Simulation summary

an O vacancy holding two H in amorphous In-Ga-Zn oxide (In:Ga:Zn = 2:1:2), mean over sites; DD-PBE0 (remark: a learned potential made the glass; not checked against measurements); reaction energy per H for filling the vacancy from H₂ gas (negative = favorable), charge state 0 when empty and 0 when filled, Fermi level at the CBM 0.15 eV; reaction energy per H for filling the vacancy from H₂ gas (negative = favorable), charge state +2 when empty and 0 when filled, Fermi level at the CBM -0.16 eV